Calculated properties

cubic Au in Fm-3m, isolated [100] nanowire with a diameter of 1.07 nm, made, temperature 300 K, axial current flow, 21 atoms in the 1D unit cell | PBEsol on rescaled r²SCAN geometries (remark: not checked against measurements) | conductance in the ballistic limit (Fermi energy shifted by -0.2 eV): 9.96 G₀ | conductance in the ballistic limit (Fermi energy shifted by -0.1 eV): 10.3 G₀ | conductance in the ballistic limit (Fermi energy shifted by +0.1 eV): 11.7 G₀ | conductance in the ballistic limit (Fermi energy shifted by +0.2 eV): 11.7 G₀
cubic RuSi in Pm-3m, isolated [100] nanowire with a diameter of 0.47 nm, made, 4 atoms per unit cell, composition Ru2Si2, T = 300 K, transport along the wire axis | r²SCAN (remark: not checked against measurements) | Sharvin conductance: 2.37 G₀ | ballistic conductance per unit area: 1.08 ×10¹⁵ S/m² | ballistic conductance per area normalized to the bulk value: 2.49 | σ/σ_bulk in the constant relaxation time approximation with τ = τ_bulk: 1.36
hexagonal Os in P63/mmc, isolated [10-10] nanowire with a diameter of 0.95 nm, made, temperature 300 K, axial current flow, 24 atoms in the 1D unit cell | PBEsol on rescaled r²SCAN geometries (remark: not checked against measurements; functionals differ widely on its moments) | conductance in the ballistic limit (Fermi energy shifted by -0.2 eV): 5.83 G₀ | conductance in the ballistic limit (Fermi energy shifted by -0.1 eV): 4.87 G₀ | conductance in the ballistic limit (Fermi energy shifted by +0.1 eV): 5.82 G₀ | conductance in the ballistic limit (Fermi energy shifted by +0.2 eV): 5.85 G₀
hexagonal TaN in P-6m2, isolated [0001] nanowire with a diameter of 0.62 nm, made, 8 atoms per unit cell, composition Ta4N4, T = 300 K, transport along the wire axis | r²SCAN (remark: not checked against measurements; partly reconstructed from the ideal cut; magnetic here, unlike the bulk, perhaps spuriously) | conductance in the ballistic limit (Fermi energy shifted by -0.2 eV): 2.03 G₀ | conductance in the ballistic limit (Fermi energy shifted by -0.1 eV): 2.00 G₀ | conductance in the ballistic limit (Fermi energy shifted by +0.1 eV): 2.03 G₀ | conductance in the ballistic limit (Fermi energy shifted by +0.2 eV): 2.82 G₀
cubic W in Im-3m, isolated [111] nanowire with a diameter of 0.47 nm, made, temperature 300 K, axial current flow, 3 atoms in the 1D unit cell | r²SCAN (remark: not checked against measurements; magnetic here, unlike the bulk, perhaps spuriously; functionals differ widely on its moments; another spin state competes) | Sharvin conductance: 4.65 G₀ | ballistic conductance per unit area: 2.06 ×10¹⁵ S/m² | ballistic conductance per area normalized to the bulk value: 2.48 | σ/σ_bulk in the constant relaxation time approximation with τ = τ_bulk: 2.01 | majority-spin ballistic conductance fraction G_maj/(G_maj + G_min): 64 %
orthorhombic RhSi in Pnma, isolated [001] nanowire with a diameter of 0.47 nm, made, 8 atoms per unit cell, composition Rh4Si4, T = 300 K, transport along the wire axis | RPBE on rescaled r²SCAN geometries (remark: not checked against measurements; partly reconstructed from the ideal cut; gapped, so only thermal carriers conduct and the value is very unsure) | Sharvin conductance: 0.0263 G₀ | ballistic conductance per unit area: 0.0116 ×10¹⁵ S/m² | ballistic conductance per area normalized to the bulk value: 0.0512 | σ/σ_bulk in the constant relaxation time approximation with τ = τ_bulk: 0.0265
cubic Nb in Im-3m, isolated [110] nanowire with a diameter of 0.83 nm, made, temperature 300 K, axial current flow, 14 atoms in the 1D unit cell | PBEsol + non-self-consistent spin-orbit coupling on rescaled r²SCAN geometries (remark: not checked against measurements; functionals differ widely on its moments; run without spin, though it may be magnetic) | Sharvin conductance: 5.68 G₀ | ballistic conductance per unit area: 0.824 ×10¹⁵ S/m² | ballistic conductance per area normalized to the bulk value: 0.431 | σ/σ_bulk in the constant relaxation time approximation with τ = τ_bulk: 0.245
cubic Ir in Fm-3m, isolated [110] nanowire with a diameter of 0.82 nm, made, temperature 300 K, axial current flow, 10 atoms in the 1D unit cell | r²SCAN (remark: not checked against measurements; magnetic here, unlike the bulk, perhaps spuriously; functionals differ widely on its moments) | conductance in the ballistic limit (Fermi energy shifted by -0.2 eV): 12.6 G₀ | conductance in the ballistic limit (Fermi energy shifted by -0.1 eV): 11.9 G₀ | conductance in the ballistic limit (Fermi energy shifted by +0.1 eV): 11.5 G₀ | conductance in the ballistic limit (Fermi energy shifted by +0.2 eV): 11.4 G₀
cubic PtAl in P213, isolated [111] nanowire with a diameter of 0.42 nm, made, 8 atoms per unit cell, composition Al4Pt4, T = 300 K, transport along the wire axis | RPBE on rescaled r²SCAN geometries (remark: not checked against measurements; partly reconstructed from the ideal cut) | conductance in the ballistic limit (Fermi energy shifted by -0.2 eV): 0.575 G₀ | conductance in the ballistic limit (Fermi energy shifted by -0.1 eV): 0.0277 G₀ | conductance in the ballistic limit (Fermi energy shifted by +0.1 eV): 0.0053 G₀ | conductance in the ballistic limit (Fermi energy shifted by +0.2 eV): 0.185 G₀
Ag in Fm-3m, free-standing 0.48 nm diameter [110] nanowire, 3 atoms per repeat, 300 K, current along the wire | r²SCAN (remark: not checked against measurements; another spin state competes) | Sharvin conductance: 3.00 G₀ | ballistic conductance per unit area: 1.30 ×10¹⁵ S/m² | ballistic conductance per area normalized to the bulk value: 1.43 | σ/σ_bulk in the constant relaxation time approximation with τ = τ_bulk: 1.10
hexagonal MoP in P-6m2, isolated [10-10] nanowire with a diameter of 0.63 nm, made, 12 atoms per unit cell, composition Mo6P6, T = 300 K, transport along the wire axis | r²SCAN (remark: not checked against measurements; partly reconstructed from the ideal cut) | Sharvin conductance: 1.96 G₀ | ballistic conductance per unit area: 0.491 ×10¹⁵ S/m² | ballistic conductance per area normalized to the bulk value: 0.827 | σ/σ_bulk in the constant relaxation time approximation with τ = τ_bulk: 0.534